thermal ALD of MoSi2 on Si-terminated hexagonal MoSi2(10-11) from MoCl5, then Si2Cl6, then H2, doses: 10 Pa for 2 s then 100 Pa for 10 s then 100 Pa for 10 s, with 5 s purges | a mean-field microkinetic model on optB88-vdW//rev-vdW-DF2 (worse than guessing on published processes) (remark: this model missed its lab check; some by-products' volatility is assumed; saturation is unsure, as dense layers rebuild the surface; no growth of MoSi2, with solid MoCl2 favoured; that may be false, as this functional puts deposition too far uphill) | net GPC (Mo, 100 °C) 0.00 atoms/nm² | net GPC (Si, 100 °C) 0.00 atoms/nm² | net GPC (Mo, 200 °C) 0.00 atoms/nm² | net GPC (Si, 200 °C) 0.00 atoms/nm²
molybdenum thermal ALD on Mo(111), precursor Mo(C₆H₆)₂, second reactant O₃, third reactant H₂, doses: 10 Pa for 2 s then 100 Pa for 10 s then 100 Pa for 10 s, with 5 s purges | a mean-field microkinetic model on RPBE//rev-vdW-DF2 (worse than guessing on published processes) (remark: this model missed its lab check; the model has no sink for the precursor's carbon, so any that stays limits growth; saturation is unsure, as dense layers rebuild the surface; etching, with solid Mo4O11 favoured; that may be false, as this functional puts deposition too far uphill; etching may be this functional's error) | net GPC (Mo, 400 °C) -6.4 atoms/nm²